Within r2SCAN, the Frank partial of interstitial type in Ge (space group Fd-3m) (Burgers vector 1/3⟨111⟩, line along ⟨110⟩, fault plane (111), core structure: 5/7 ring, with every atom fourfold, dipole array with cores 20 Å apart) (remark: not checked against measurements; the cell has little or no gap, so it may not be converged) is found to have a smallest Ge-Ge bond distance in the core region of 2.36 angstrom and a largest Ge–Ge bond distance in the core region of 2.67 angstrom.